Computed values

PBE gives Co2NiS2Sn2 (C2/m, monoclinic) (-0.75% (001) biaxial strain) an electronic DOS in a window of about ±0.2 eV centered on the Fermi energy of 0.592 states/eV per atom, a spin polarization near EF of 6.11 %, a largest single-site spin moment (m_max) of 0.605 Bohr magnetons, a strain energy per atom of 1.137 meV per atom and an average in-plane stress (tensile positive) of -1.099 GPa.
PBEsol predicts that a 2D slab of GePbS2Se2 (+0.8% in-plane biaxial strain) has an electronic DOS in a window of about ±0.2 eV centered on the Fermi energy of 0.262 states/eV per atom.
r²SCAN predicts that NiPdPt2Si4 (Pm, monoclinic) (+3% [001]/[100] shear strain) has an electronic DOS in a window of about ±0.2 eV centered on the Fermi energy of 0.260 states/eV per atom, a strain energy per atom of 4.467 meV per atom and a stress in shear of 3.354 GPa.
PBEsol gives MoN2Nb (P-6m2, hexagonal) an electronic DOS in a window of about ±0.2 eV centered on the Fermi energy of 0.441 states/eV per atom and an average Fermi velocity of 4.042 10⁵ m/s.